- TiPtSi2 (Pmn21): GGA-PBEsol (remark: doubtful: it includes the strain energy of another functional's geometry) energy of formation -0.63 eV/atom
- SiGe5 (P2_1): vdW-DF energy of formation 0.20 eV/atom
- spinel ZnIn2O4 (Fd-3m): MACE-MPA-0 (machine-learned potential) energy of formation -1.67 eV/atom
- VSe2 (P-3m1): PBE+D3(BJ) energy of formation -0.69 eV/atom
- HfTiN (Cmmm): AM05 (remark: doubtful: it includes the strain energy of another functional's geometry) energy of formation -1.49 eV/atom
- WMoTe4 (Pmn2_1): DFT-LDA (remark: doubtful: it includes the strain energy of another functional's geometry) energy of formation -0.20 eV/atom
- chalcopyrite-type ZnGeP2: GGA-PBE energy of formation -0.23 eV/atom; vs measured: formation enthalpy -96.7 kJ/mol
- Pb2ZrTiO6 (P4mm): DFT-LDA (remark: doubtful: it includes the strain energy of another functional's geometry) energy of formation -2.71 eV/atom